{"formula": "gas-phase dissociative ionization e⁻ + InCl3(NHMe2) → InCl2(NHMe2)⁺ + Cl + 2 e⁻", "xc": "B2GP-PLYP-D3(BJ)//ωB97X-D3(BJ)", "remark": "not checked against measurements", "thermochemical threshold energy at 0 K [eV]": 10.78}
{"formula": "non-crystalline SiO2 with 4.1 surface OH groups per square nanometer", "case": "reaction O-H* + SiH3(nBu) → O-SiH2(nBu)* + H2 (SiH3(nBu) = butylsilane), 1.45 nm² cell", "xc": "r²SCAN+rVV10", "remark": "this method missed its lab check on barriers; one patch of a glass that a learned potential made; the slab has a lower form", "activation barrier (from the adsorbed state) [eV]": 1.48, "transition-state energy (relative to the separated reactants) [eV]": 0.77}
{"formula": "clean Rh(111) surface", "case": "surface Rh atom (bonded to 9 Rh, and to O of the adsorbate; 0.1 Å above the adsorbate-free surface's top heavy atom) beside reacted HCOOH (split into CHO2 (on Rh) and H (on Rh)), coverage 1.01 per nm²", "xc": "PBEsol ΔSCF on r²SCAN+rVV10 geometries", "remark": "other products may be lower", "core-level Rh 3d5/2 binding energy (from the Fermi level, calibrated to one measured line) [eV]": 307.04, "core-level Rh 3d5/2 binding-energy shift (relative to the substrate's own line) [eV]": -0.17}
{"formula": "tetragonal P42/nmc HfO2 with La and Ta substituting 12.5% and 12.5% of the cations, respectively", "case": "stress-free, one quasi-random Hf24La4Ta4O64 cell", "xc": "r²SCAN+rVV10", "remark": "not checked against measurements; the tetragonal cell is distorted, and is tetragonal only on average", "Hill bulk modulus [GPa]": 181, "Hill shear modulus [GPa]": 53}